Calculated properties

When a (101)-oriented surface of SrMnSb2 (P4/nmm) (12.2-Å-thick slab) is calculated with mBEEF (remark: not the ground state), the average DOS within approximately ±0.2 eV of the Fermi level is 0.554 states/eV per atom, the spin polarization ratio near the Fermi energy is 14.51 % and the highest spin magnetic moment among all atomic sites is 3.517 μ_B.
We ran r2SCAN on a (100)-oriented surface of UAsTe (P4/nmm) (8.1-Å-thick slab) and found that its average DOS within approximately ±0.2 eV of the Fermi level is 0.619 states/eV per atom, its spin polarization ratio near the Fermi energy is 54.26 % and its highest spin magnetic moment among all atomic sites is 2.394 μ_B.
When a (001) thin film of Mo (t ≈ 8 Å, outermost Mo atoms replaced with Nb) is calculated with HSE06, the average DOS within approximately ±0.2 eV of the Fermi level is 0.687 states/eV per atom.
When the (110) surface of RuO2 (P42/mnm) (6.3 Å film) is calculated with r2SCAN, the average DOS within approximately ±0.2 eV of the Fermi level is 0.768 states/eV per atom.
When a (10-11)-oriented surface of Co2Al3 (R-3m) (7.1-Å-thick slab) is calculated with r2SCAN+rVV10, the average DOS within approximately ±0.2 eV of the Fermi level is 0.410 states/eV per atom, the spin polarization ratio near the Fermi energy is -1.13 % and the highest spin magnetic moment among all atomic sites is 1.807 μ_B.
When a (100)-oriented surface of TiRh2Al (I4/mmm) (4.1-Å-thick slab) is calculated with r2SCAN+rVV10, the average DOS within approximately ±0.2 eV of the Fermi level is 0.743 states/eV per atom.
When a (010)-oriented surface of Ga3NAsSb (Imm2) (3.9-Å-thick slab) is calculated with PBEsol (remark: doubtful: the k-points may have missed a band edge, or a crossing of bands), the average DOS within approximately ±0.2 eV of the Fermi level is 0.056 states/eV per atom.
We ran r2SCAN+SOC on Ba2Y2Bi2S (I4/mmm) and found that its average DOS within approximately ±0.2 eV of the Fermi level is 0.981 states/eV per atom.
We ran PBEsol on the (100) surface of MnNbO4 (I-4m2) (5.8 Å film) and found that its average DOS within approximately ±0.2 eV of the Fermi level is 0.143 states/eV per atom and its spin polarization ratio near the Fermi energy is 97.48 %.
When a (110)-oriented surface of La3Ni3Ge2 (Cmcm) (7.8-Å-thick slab) is calculated with optB88-vdW, the average DOS within approximately ±0.2 eV of the Fermi level is 0.738 states/eV per atom.
We ran r2SCAN+D3(BJ)-ATM on the (010) surface of Ag2Cu7Al3 (Imm2) (16.6 Å film) and found that its average DOS within approximately ±0.2 eV of the Fermi level is 0.265 states/eV per atom.
We ran r2SCAN+rVV10 on BaAsF (C2/m) and found that its average DOS within approximately ±0.2 eV of the Fermi level is 0.103 states/eV per atom.